Calculated properties

TiMoS2SeTe (Pm, no. 6) by r2SCAN+D3(BJ) (remark: doubtful: the cell and its end members may not have kept one structure) => mixing energy relative to Mo2S2SeTe and Ti2S2SeTe in the Pm structure 39.15 meV per atom